First-principles data

monoclinic Ca<sub>2</sub>Ir<sub>3</sub>O<sub>8</sub> in C2/m, No. 12
functional: r²SCAN
elastic tensor component C<sub>11</sub>: 174 GPa
elastic tensor component C<sub>12</sub>: 83.6 GPa
elastic tensor component C<sub>13</sub>: 99.8 GPa
elastic tensor component C<sub>22</sub>: 280 GPa
elastic tensor component C<sub>23</sub>: 115 GPa
elastic tensor component C<sub>33</sub>: 217 GPa

cubic MgPdAgIn in F-43m, No. 216
functional: r²SCAN
optical absorption per unit volume of a small spherical particle in water between 400 and 700 nm: 28 μm²/μm³
optical absorption per unit volume of a small spherical particle in water between 700 and 1350 nm: 1.0 μm²/μm³